Calculated properties

crystal & symmetry & system & functional & remark & E$_{surf}$ [J/m2] \\
\hline
Ir3B2 & Fdd2 & (010) surface, 6.0 Å film & r2SCAN+SOC & - & 2.82 \\
NbIr$_5$Ga$_4$ & P4/mmm & (110) slab, 6.2 Å thin film & SevenNet-l3i5 (machine-learned potential) & - & 1.65 \\
V$_9$Ir & C2/m & (100) slab, 6.0 Å thin film & MACE-MPA-0 (machine-learned potential) & - & 3.01 \\
MgNi4P2 & R-3m & (11-20) surface, 9.4 Å film & SOGGA & doubtful: it includes the strain energy of another functional's geometry & 1.74 \\
Ba$_2$CoB$_2$O$_6$ & C2/m & (100) slab, 12.5 Å thin film & MACE-MPA-0 (machine-learned potential) & not the ground state & 0.66 \\
V9Cu & Cmmm & (010) surface, 7.9 Å film & DFT-r2SCAN & - & 2.51 \\
magnesium orthosilicate (Mg$_2$SiO$_4$) & Fddd & (010) slab, 4.7 Å thin film & MACE-MPA-0+D3(BJ) (machine-learned potential) & - & 0.98 \\
TiCrMnAl & F$\bar{4}$3m & (110) slab, 8.4 Å thin film & r2SCAN+rVV10 & doubtful: it includes the strain energy of another functional's geometry & 2.22 \\
HfNbCN & P3m1 & (11$\bar{2}$0) slab, 7.8 Å thin film & DFT (LDA) & doubtful: it includes the strain energy of another functional's geometry & 3.53 \\
Hf$_4$ZrC$_2$N$_3$ & I4mm & (110) slab, 9.1 Å thin film & DFT-HSE06 & doubtful: it includes the strain energy of another functional's geometry & 1.56 \\
Ba5Sr2Au2 & P-3m1 & (11-20) surface, 4.5 Å film & r2SCAN+D3(BJ)-ATM+SOC & doubtful: it includes the strain energy of another functional's geometry & 0.46 \\
La4CoBi2 & I4/mmm & (100) surface, 9.9 Å film & DFT-HSE06 & doubtful: it includes the strain energy of another functional's geometry & 0.71 \\
VSiO3 & C2/c & (001) surface, 7.4 Å film & DFT-r2SCAN & not the ground state & 1.41 \\
RbAgS$_3$ & C2/c & (001) slab, 14.0 Å thin film & DFT-PBEsol & - & 0.14 \\
Y3CBi & P63/mmc & (10-10) surface, 11.7 Å film & SevenNet-l3i5 (machine-learned potential) & - & 0.33 \\
beta-Na2ThF6 & - & (10-10) slab, 5.2 Å film & DFT-r2SCAN & - & 0.37 \\
CoAl$_5$ & P$\bar{3}$m1 & (11$\bar{2}$0) slab, 8.4 Å thin film & DFT-PBEsol & - & 1.43 \\
SrMg$_2$SnSi & I4mm & (100) slab, 6.9 Å thin film & DFT (LDA) & - & 1.05 \\
Rh$_3$Ni & Pmmm & (110) slab, 6.5 Å thin film & DFT-HSE06 & doubtful: it includes the strain energy of another functional's geometry & 1.19 \\
LaRhAsO & P4/nmm & (100) slab, 4.1 Å thin film & DFT-PBEsol & - & 1.12 \\
RbLuO2 & P63/mmc & (11-20) surface, 8.5 Å film & DFT-HSE06 & - & 0.93 \\
BaAgInP$_2$ & C2/m & (001) slab, 9.1 Å thin film & r2SCAN+D4 & - & 0.42 \\
CeAgGe & P63mc & (11-20) surface, 6.7 Å film & MACE-MPA-0 (machine-learned potential) & - & 1.01 \\
CrB-type VB & Cmcm & (100) surface, 7.5 Å film & SCAN+rVV10 & doubtful: it includes the strain energy of another functional's geometry & 4.91 \\
ordered Nb$_2$W$_{0.5}$Mo$_{2.5}$ & P4/mmm & (110) slab, 9.0 Å thin film & SevenNet-0 (machine-learned potential) & - & 2.44 \\
Nb$_4$CrN$_5$ & I4/m & (001) slab, 8.6 Å thin film & r2SCAN+rVV10 & doubtful: it includes the strain energy of another functional's geometry & 1.78 \\
Li$_2$BaSrBi$_2$ & P$\bar{3}$m1 & (11$\bar{2}$0) slab, 4.9 Å thin film & DFT (LDA) & doubtful: it includes the strain energy of another functional's geometry & 0.66 \\
ordered Hg$_{0.5}$Zn$_{0.5}$Te & I$\bar{4}$2d & (110) slab, 13.4 Å thin film & r2SCAN+rVV10 & - & 0.35 \\
Sr3SiO & Pnma & (001) surface, 7.0 Å film & DFT-PBEsol & - & 0.59 \\
Sc2Ir6B & Fm-3m & (111) surface, 9.2 Å film & DFT-PBEsol & - & 2.71 \\
Mg$_2$PtPd$_3$ & Cmmm & (010) slab, 18.2 Å thin film & r2SCAN+SOC & - & 1.44 \\
Ba4Rh2AuZn & P-6m2 & (11-20) surface, 11.3 Å film & DFT-PBEsol & - & 0.57 \\